Calculated properties

Crystal	Symmetry	Functional	Result
Mg3TeO6	R3	DFT-r2SCAN	hydrostatic piezoelectric strain constant 1.1 pC/N; minimum principal piezoelectric strain coefficient for a field along the polar axis -0.5 pC/N; maximum shear-mode piezoelectric charge coefficient 3.7 pC/N; maximum thickness-shear electromechanical coupling coefficient k² 1.4 %
KIO3	Pna2_1	DFT-r2SCAN	hydrostatic piezoelectric strain constant 25.3 pC/N; minimum principal piezoelectric strain coefficient for a field along the polar axis -13.5 pC/N; maximum shear-mode piezoelectric charge coefficient 30.9 pC/N; maximum thickness-shear electromechanical coupling coefficient k² 7.8 %
MgPH	C2	DFT-r2SCAN	hydrostatic piezoelectric strain constant 3.8 pC/N; minimum principal piezoelectric strain coefficient for a field along the polar axis -0.4 pC/N; maximum shear-mode piezoelectric charge coefficient 4.4 pC/N; maximum thickness-shear electromechanical coupling coefficient k² 1.0 %
BeLi2H4	Pc	DFT-r2SCAN	hydrostatic piezoelectric strain constant 9.8 pC/N; maximum shear-mode piezoelectric charge coefficient 49.2 pC/N; maximum thickness-shear electromechanical coupling coefficient k² 24.4 %
Cs3Ta3O12B2	P31m	DFT-r2SCAN	hydrostatic piezoelectric strain constant 46.9 pC/N; minimum principal piezoelectric strain coefficient for a field along the polar axis -12.8 pC/N; maximum shear-mode piezoelectric charge coefficient 66.4 pC/N; maximum thickness-shear electromechanical coupling coefficient k² 43.6 %
AgPbBr3	R3c	r2SCAN+rVV10	hydrostatic piezoelectric strain constant 17.1 pC/N; minimum principal piezoelectric strain coefficient for a field along the polar axis -21.7 pC/N; maximum shear-mode piezoelectric charge coefficient 49.8 pC/N; maximum thickness-shear electromechanical coupling coefficient k² 4.5 %
K2NbO3(OH)	Pc	DFT-r2SCAN	hydrostatic piezoelectric strain constant 26.4 pC/N; maximum shear-mode piezoelectric charge coefficient 48.9 pC/N; maximum thickness-shear electromechanical coupling coefficient k² 24.6 %
Zn2PI	I-42d	r2SCAN+rVV10	hydrostatic piezoelectric strain constant 0.0 pC/N; maximum shear-mode piezoelectric charge coefficient 11.5 pC/N; maximum thickness-shear electromechanical coupling coefficient k² 3.0 %
Ta2LaNaO7	I-4m2	DFT-r2SCAN	hydrostatic piezoelectric strain constant 0.0 pC/N; maximum shear-mode piezoelectric charge coefficient 5.6 pC/N; maximum thickness-shear electromechanical coupling coefficient k² 0.2 %
Mg5Ca7Te4O24	P1	DFT-r2SCAN	hydrostatic piezoelectric strain constant 0.8 pC/N; maximum shear-mode piezoelectric charge coefficient 6.2 pC/N; maximum thickness-shear electromechanical coupling coefficient k² 2.0 %
ScCaLiN2	P3m1	r2SCAN+rVV10	hydrostatic piezoelectric strain constant 3.2 pC/N; minimum principal piezoelectric strain coefficient for a field along the polar axis -2.1 pC/N; maximum shear-mode piezoelectric charge coefficient 15.7 pC/N; maximum thickness-shear electromechanical coupling coefficient k² 8.0 %
Dy3CuGeSe7	P63	DFT-r2SCAN	hydrostatic piezoelectric strain constant 19.3 pC/N; minimum principal piezoelectric strain coefficient for a field along the polar axis -20.9 pC/N; maximum shear-mode piezoelectric charge coefficient 64.9 pC/N; maximum thickness-shear electromechanical coupling coefficient k² 24.4 %
Li2MgI4	I-42m	r2SCAN+rVV10	hydrostatic piezoelectric strain constant 0.0 pC/N; maximum shear-mode piezoelectric charge coefficient 19.5 pC/N; maximum thickness-shear electromechanical coupling coefficient k² 4.7 %
AlLi2Cl5	P2_1	r2SCAN+rVV10	hydrostatic piezoelectric strain constant 4.3 pC/N; minimum principal piezoelectric strain coefficient for a field along the polar axis -9.4 pC/N; maximum shear-mode piezoelectric charge coefficient 21.9 pC/N; maximum thickness-shear electromechanical coupling coefficient k² 7.7 %
W3Nb5Li5O24	R3	DFT-r2SCAN	hydrostatic piezoelectric strain constant 9.6 pC/N; minimum principal piezoelectric strain coefficient for a field along the polar axis 0.1 pC/N; maximum shear-mode piezoelectric charge coefficient 165.9 pC/N; maximum thickness-shear electromechanical coupling coefficient k² 66.7 %
TiGeO4	I4_1md	DFT-r2SCAN	hydrostatic piezoelectric strain constant 0.3 pC/N; minimum principal piezoelectric strain coefficient for a field along the polar axis -0.6 pC/N; maximum shear-mode piezoelectric charge coefficient 10.1 pC/N; maximum thickness-shear electromechanical coupling coefficient k² 0.8 %